Simulation summary

According to HSE06, ScIn4N5 (Cm) has a shortest interatomic distance of 2.094 Å.
According to r²SCAN, Pd5BiAs (P4/mmm) has a D(E) averaged from about 0.4 eV below to about 0.4 eV above EF of 0.505 states/eV per atom.
According to LDA, Pt6AgSn (P4/mmm) has a D(E) averaged from about 0.4 eV below to about 0.4 eV above EF of 0.866 states/eV per atom.
According to BEEF-vdW, FeRh5Ga4 (P4/mmm) has a magnetic moment of 0.4 μB/atom.
According to HSE06, a (100)-oriented PuOBr surface (P4/nmm) (8.1 Å film) (remark: doubtful) has a computed bandgap energy of 2.7 eV.
At the vdW-DF2 level, a 2D form of Zr2Sn2S7Se (Pm) (2 layers) (remark: doubtful) shows an electron affinity χ of 6.5 eV.
According to BEEF-vdW, a (10-10)-oriented Sc6IrAs2 surface (P-62m) (19.0 Å film) has a D(E) averaged from about 0.2 eV below to about 0.2 eV above EF of 1.186 states/eV per atom.
At the HSE06 level, a neutral Hf-site vacancy (site 2 of 2) in HfSnO4 (Pmmm) (24-atom cell) shows a computed highest occupied to lowest unoccupied eigenvalue gap of 0.744 eV, a M_tot per cell of 4 μ_B and a largest atomic spin magnetic moment of 0.709 μ_B.
According to HSE06+D3, InGaSe2 (Pmma) has a computed direct band gap of 1.498 eV and an orientationally averaged effective hole mass (harmonic average) of 0.326 m₀.
According to PET-OMat-S+D3(BJ) (machine-learned potential), Ga2AlInP3As (Cm) has a bulk modulus B of 74 GPa.
According to mBEEF, BaSrGeAs2 (P2_1) (remark: doubtful: it includes the strain energy of another functional's geometry) has a ΔHf of -1.0 eV/atom.
According to r²SCAN, a neutral Mg-on-Al antisite defect in Mg2Au4AgAl (R-3m) (32-atom cell) has a D(E) averaged from about 0.4 eV below to about 0.4 eV above EF of 0.244 states/eV per atom.